Computed values

Crystal & System & Theory & Minimum nonbonded Cl(ads)···Cl(surf) distance [Å] & Maximum adsorption-induced Ge–Cl bond length change [Å] \\
\hline
GeCl$_{4}$ on mono-Cl-terminated Si(100)-(2×1), both dimer atoms carrying one Cl each & adsorbed as the whole molecule, 0.85 per square nanometre & r2SCAN+rVV10 & 3.54 & 0.004 \\